First-principles data

PbMg2ZnSe4 in Pm
functional: DFT (r2SCAN)
formation energy: -1.00 eV per atom

GaCu<sub>4</sub>Y in No. 65
functional: hybrid DFT (HSE06)
remark: doubtful: it includes the strain energy of another functional's geometry
formation energy: -0.32 eV per atom

Bi5SbAs3Se3 in Cm
functional: DFT-PBEsol
formation energy: -0.10 eV per atom

ordered Hf<sub>0.5</sub>Zr<sub>0.5</sub>B<sub>2</sub> in No. 51, 2/2 superlattice
functional: MS2
remark: doubtful: it includes the strain energy of another functional's geometry
formation energy: -1.03 eV per atom

Zn<sub>4</sub>BeS<sub>4</sub>Se in No. 160
functional: r2SCAN+D4
remark: doubtful: it includes the strain energy of another functional's geometry
formation energy: -1.00 eV per atom

Ca2CuAl3 in R-3m
functional: hybrid DFT (HSE06)
remark: doubtful: it includes the strain energy of another functional's geometry
formation energy: -0.28 eV per atom

CaTi2Se5 in C2
functional: DFT-PBEsol
formation energy: -1.15 eV per atom

NiPtIrTi in No. 47
functional: hybrid DFT (HSE06)
formation energy: -0.78 eV per atom

CaHfN2 in I-42d
functional: hybrid DFT (HSE06)
remark: doubtful: it includes the strain energy of another functional's geometry
formation energy: -1.43 eV per atom

Pb<sub>2</sub>CGe in No. 156
functional: hybrid DFT (HSE06)
formation energy: 1.09 eV per atom

Al<sub>2</sub>B<sub>3</sub>N<sub>5</sub> in No. 44
functional: DFT (LDA)
formation energy: -1.34 eV per atom

As<sub>5</sub>P<sub>3</sub> in No. 156
functional: r2SCAN+D3(BJ)
formation energy: 0.06 eV per atom

Ni5Ag in P4/mmm
functional: BLYP
formation energy: 0.11 eV per atom

GaNi<sub>2</sub>Si in No. 123
functional: SCAN+rVV10
remark: doubtful: it includes the strain energy of another functional's geometry
formation energy: -0.43 eV per atom

NbTiGe in No. 139
functional: optB88-vdW
formation energy: -0.49 eV per atom

Ge6SiO8 in F-43m
functional: MACE-MPA-0 (machine-learned potential)
formation energy: -1.64 eV per atom